Calculated properties

Formula	Symmetry	Case	Method	Result
witherite (barium carbonate)	Pnma, #62	temperature: 300	Boltzmann equation in PET-MAD, on a structure that the potential relaxed and DFT didn't	coherence fraction κC/κL at room temperature (MLIP, BTE) 10 %; proportion of heat-carrying phonon scattering due to 4-phonon interactions at room temperature (Peierls-Boltzmann equation, machine-learning force field) 20 %; cutoff MFP giving half of the total lattice thermal conductivity at room temperature by the BTE with a machine-learned force field 10.0 nm
HfSeS	P3m1, #156	temperature: 300	Boltzmann equation in PET-MAD, on a structure that the potential relaxed and DFT didn't	coherence fraction κC/κL at room temperature (MLIP, BTE) 1 %; proportion of heat-carrying phonon scattering due to 4-phonon interactions at room temperature (Peierls-Boltzmann equation, machine-learning force field) 13 %; cutoff MFP giving half of the total lattice thermal conductivity at room temperature by the BTE with a machine-learned force field 61.6 nm
sodium cuprate(III)	Cmcm, #63	temperature: 300	Boltzmann equation in PET-OMAD, on a structure that the potential relaxed and DFT didn't	coherence fraction κC/κL at room temperature (MLIP, BTE) 7 %; proportion of heat-carrying phonon scattering due to 4-phonon interactions at room temperature (Peierls-Boltzmann equation, machine-learning force field) 19 %; cutoff MFP giving half of the total lattice thermal conductivity at room temperature by the BTE with a machine-learned force field 6.7 nm
CsKPbSn	C2/c, #15	temperature: 300	Boltzmann equation in PET-MAD, on a structure that the potential relaxed and DFT didn't	coherence fraction κC/κL at room temperature (MLIP, BTE) 31 %; proportion of heat-carrying phonon scattering due to 4-phonon interactions at room temperature (Peierls-Boltzmann equation, machine-learning force field) 17 %; cutoff MFP giving half of the total lattice thermal conductivity at room temperature by the BTE with a machine-learned force field 6.5 nm
NaZnP	P63/mmc, #194	temperature: 300	Boltzmann equation in PET-MAD, on a structure that the potential relaxed and DFT didn't	coherence fraction κC/κL at room temperature (MLIP, BTE) 4 %; proportion of heat-carrying phonon scattering due to 4-phonon interactions at room temperature (Peierls-Boltzmann equation, machine-learning force field) 25 %; cutoff MFP giving half of the total lattice thermal conductivity at room temperature by the BTE with a machine-learned force field 9.8 nm
Cu4TiTe4	I-42m, #121	temperature: 300	Boltzmann equation in PET-MAD, on a structure that the potential relaxed and DFT didn't	coherence fraction κC/κL at room temperature (MLIP, BTE) 2 %; proportion of heat-carrying phonon scattering due to 4-phonon interactions at room temperature (Peierls-Boltzmann equation, machine-learning force field) 12 %; cutoff MFP giving half of the total lattice thermal conductivity at room temperature by the BTE with a machine-learned force field 129.6 nm; BTE-calculated a-axis lattice thermal conductivity κL at room temperature using a machine learning potential (MLP) 4.72 W/m-K; BTE-calculated LTC along the b axis at room temperature using a machine-learning force field (MLFF) 4.72 W/m-K; c-axis κ_lat at room temperature from Boltzmann transport with a machine-learned force field 4.33 W/m-K
ecandrewsite (zinc metatitanate)	-	temperature: 300, grain: 20	Boltzmann equation in PET-MAD, on a structure that the potential relaxed and DFT didn't	coherence fraction κC/κL at room temperature (MLIP, BTE) 10 %; proportion of heat-carrying phonon scattering due to 4-phonon interactions at room temperature (Peierls-Boltzmann equation, machine-learning force field) 11 %; cutoff MFP giving half of the total lattice thermal conductivity at room temperature by the BTE with a machine-learned force field 27.5 nm; average lattice thermal conductivity at room temperature for a grain size of 20 nm (BTE, machine-learning potential) 3 W/m-K
NbOI2	C2	temperature: 300	Boltzmann equation in PET-MAD, on a structure that the potential relaxed and DFT didn't	coherence fraction κC/κL at room temperature (MLIP, BTE) 1 %; proportion of heat-carrying phonon scattering due to 4-phonon interactions at room temperature (Peierls-Boltzmann equation, machine-learning force field) 12 %; cutoff MFP giving half of the total lattice thermal conductivity at room temperature by the BTE with a machine-learned force field 39.8 nm
RbAlSe2	C2/c	temperature: 300	Boltzmann equation in PET-MAD, on a structure that the potential relaxed and DFT didn't	coherence fraction κC/κL at room temperature (MLIP, BTE) 12 %; proportion of heat-carrying phonon scattering due to 4-phonon interactions at room temperature (Peierls-Boltzmann equation, machine-learning force field) 17 %; cutoff MFP giving half of the total lattice thermal conductivity at room temperature by the BTE with a machine-learned force field 4.3 nm
lanthanum oxyselenide	I4/mmm, #139	temperature: 300	Boltzmann equation in PET-MAD, on a structure that the potential relaxed and DFT didn't	coherence fraction κC/κL at room temperature (MLIP, BTE) 1 %; proportion of heat-carrying phonon scattering due to 4-phonon interactions at room temperature (Peierls-Boltzmann equation, machine-learning force field) 12 %; cutoff MFP giving half of the total lattice thermal conductivity at room temperature by the BTE with a machine-learned force field 21.3 nm
ScInO3	R3c, #161	temperature: 300	Boltzmann equation in PET-OMAD, on a structure that the potential relaxed and DFT didn't	coherence fraction κC/κL at room temperature (MLIP, BTE) 4 %; proportion of heat-carrying phonon scattering due to 4-phonon interactions at room temperature (Peierls-Boltzmann equation, machine-learning force field) 4 %; cutoff MFP giving half of the total lattice thermal conductivity at room temperature by the BTE with a machine-learned force field 67.7 nm
CaHgSn2O6	P21/m, #11	temperature: 300	Boltzmann equation in PET-MAD, on a structure that the potential relaxed and DFT didn't	coherence fraction κC/κL at room temperature (MLIP, BTE) 14 %; proportion of heat-carrying phonon scattering due to 4-phonon interactions at room temperature (Peierls-Boltzmann equation, machine-learning force field) 7 %; cutoff MFP giving half of the total lattice thermal conductivity at room temperature by the BTE with a machine-learned force field 9.9 nm
tantalum borate	I41/amd, #141	temperature: 300	Boltzmann equation in PET-MAD, on a structure that the potential relaxed and DFT didn't	coherence fraction κC/κL at room temperature (MLIP, BTE) 1 %; proportion of heat-carrying phonon scattering due to 4-phonon interactions at room temperature (Peierls-Boltzmann equation, machine-learning force field) 3 %; cutoff MFP giving half of the total lattice thermal conductivity at room temperature by the BTE with a machine-learned force field 179.1 nm
Rb2PtAs2	Cmcm, #63	temperature: 300	Boltzmann equation in PET-OMAD, on a structure that the potential relaxed and DFT didn't	coherence fraction κC/κL at room temperature (MLIP, BTE) 16 %; proportion of heat-carrying phonon scattering due to 4-phonon interactions at room temperature (Peierls-Boltzmann equation, machine-learning force field) 18 %; cutoff MFP giving half of the total lattice thermal conductivity at room temperature by the BTE with a machine-learned force field 6.9 nm
BaZnPF	P4/nmm	temperature: 300	Boltzmann equation in PET-MAD, on a structure that the potential relaxed and DFT didn't	coherence fraction κC/κL at room temperature (MLIP, BTE) 3 %; proportion of heat-carrying phonon scattering due to 4-phonon interactions at room temperature (Peierls-Boltzmann equation, machine-learning force field) 7 %; cutoff MFP giving half of the total lattice thermal conductivity at room temperature by the BTE with a machine-learned force field 27.7 nm
calcium bromide iodide	P21/c, #14	temperature: 300	Boltzmann equation in PET-MAD, on a structure that the potential relaxed and DFT didn't	coherence fraction κC/κL at room temperature (MLIP, BTE) 18 %; proportion of heat-carrying phonon scattering due to 4-phonon interactions at room temperature (Peierls-Boltzmann equation, machine-learning force field) 7 %; cutoff MFP giving half of the total lattice thermal conductivity at room temperature by the BTE with a machine-learned force field 12.7 nm